Compound & Symmetry & Theory & Electronic density of states near the Fermi level (within about 0.2 eV) [states/eV per atom] & Directionally averaged bare plasma frequency [eV] & Bare in-plane plasma frequency ω_p,ab [eV] & Drude plasma energy ħω_p along the c axis [eV] & Direction-averaged resistivity scaling figure of merit (ρ_0λ) [10⁻¹⁶ Ω m²] & Resistivity–mean free path product in the basal plane [10⁻¹⁶ Ω m²] \\
\hline
SrCu2Ge2 & I4/mmm & r²SCAN & 0.308 & 5.860 & 5.343 & 6.776 & 12.92 & 14.81 \\